{"compound": "HfSb", "space_group": "Cmcm", "method": "vdW-DF3-opt2", "net magnetic moment μ [Bohr magnetons per atom]": 0.00}
{"compound": "BiLaTe", "space_group": "P4/nmm", "method": "r2SCAN+rVV10", "net magnetic moment μ [Bohr magnetons per atom]": 0.00}
{"compound": "ordered Mg₀.₂Zn₀.₈Te", "space_group": "P3m1", "method": "HSE06", "net magnetic moment μ [Bohr magnetons per atom]": 0.00}
{"compound": "InZnBa", "space_group": "C2/m", "method": "r²SCAN", "net magnetic moment μ [Bohr magnetons per atom]": 0.00}
{"compound": "Sc₄Ba₃O₉", "space_group": "R-3", "method": "r²SCAN", "net magnetic moment μ [Bohr magnetons per atom]": 0.00}
{"compound": "CdHgMg₂Te₄", "space_group": "I-42m", "method": "r2SCAN+rVV10", "net magnetic moment μ [Bohr magnetons per atom]": 0.00}
{"compound": "HgMg₂SeS₂", "space_group": "Cmc2₁", "method": "r2SCAN+rVV10", "net magnetic moment μ [Bohr magnetons per atom]": 0.00}
{"compound": "Zn₂AsI", "space_group": "I-42d", "method": "r²SCAN", "net magnetic moment μ [Bohr magnetons per atom]": 0.00}